Computed values

Calculations on V2InC (P63/mmc) with r2SCAN yield a density of states within about 0.2 eV of the Fermi energy of 0.629 states/eV per atom.
With LDA, we obtain for AlGa2InAs4 (No. 38) (uniaxial strain ∥ [100]: -1%) an average volume per atom of 23.4 Å³/atom.
Calculations on Pt2RhTa3 (No. 123) with PBEsol+SOC yield a density of states within about 0.2 eV of the Fermi energy of 0.643 states/eV per atom.
Experiment gives unstrained BeS (F-43m) a band gap of 5.5 eV. With SCAN0, we obtain for wurtzite beryllium sulfide (+1.5% biaxial strain parallel to (11-20)) a computed energy gap of 5.51 eV.